SnZnSSe (P4/mmm) by PET-OMat-S (machine-learned potential) -> bulk modulus 54 GPa
rock-salt BrRb (Fm-3m, no. 225), +3% (110) biaxial strain by PBEsol -> hole mass (harmonic mean over directions) 1.369 m_e, energy relative to the unstrained cell 3.591 meV/atom, mean in-plane stress, positive in tension 0.680 GPa
RuMg (P4/mmm) by PBE -> volume 15.6 Å³/atom
orthorhombic MnO (Pmc2<sub>1</sub>, no. 26) by PBE -> calculated band gap 0.23 eV; vs experiment: MnO (Fm-3m): band gap 3.7 eV
HgBr2, sheet by PBEsol -> lowest optical phonon at the zone centre (negative if imaginary) 16.11 cm⁻¹
rhombohedral KLiO<sub>6</sub>Ta<sub>2</sub> (R3, no. 146) by SevenNet-0+D3(BJ) (machine-learned potential) (remark: without LO-TO splitting) -> highest zone-center phonon frequency 932 cm-1
rock-salt InP (Fm-3m, no. 225) by PBEsol (remark: doubtful) -> mean Fermi velocity 7.314 10⁵ m/s
orthorhombic GeNiPdSi (Pmc2<sub>1</sub>, no. 26), -2.4% uniaxial deformation along [100] by LDA -> lattice constant a 3.334 Å, lattice constant b 5.970 Å, lattice constant c 5.428 Å, density 8.172 g/cm³, mean distance to the nearest neighbour 2.334 Å, shortest distance from Si to its first shell of neighbours 2.314 Å
trigonal MoN<sub>2</sub>W (P3m1, no. 156) by r2SCAN -> density of states within about 0.4 eV of the Fermi level 0.542 states/eV per atom, energy relative to the P-6m2 order with 8% unlike pairs -9.308 meV/atom
trigonal C<sub>2</sub>VW (P3m1, no. 156) by PBE -> calculated band gap 0.00 eV
tetragonal HfO<sub>6</sub>Pb<sub>2</sub>Sn (P4/mmm, no. 123) by PBEsol -> volume 13.7 Å³/atom
rhombohedral AuPd (R-3m, no. 166), +1.2% uniaxial deformation along [1-100] by EAM (force field) -> energy relative to the unstrained cell 0.692 meV/atom, uniaxial stress, positive in tension 1.160 GPa
orthorhombic CoO<sub>7</sub>OsY<sub>2</sub> (Imma, no. 74) by r2SCAN -> largest spin moment on one atom 2.740 μB
rhombohedral B<sub>4</sub>InN<sub>5</sub> (R3m, no. 160) by PBEsol -> density of states within about 0.2 eV of the Fermi level 0.198 states/eV per atom
rhombohedral CdGeO<sub>3</sub> (R-3c, no. 167), +1% (0001) biaxial strain by PBEsol -> hole mass (harmonic mean over directions) 1.984 m_e, energy relative to the unstrained cell 2.584 meV/atom, mean in-plane stress, positive in tension 4.264 GPa
hexagonal AlC<sub>2</sub>Ta<sub>3</sub> (P6<sub>3</sub>/mmc, no. 194) by WC -> density of states within about 0.4 eV of the Fermi level 0.204 states/eV per atom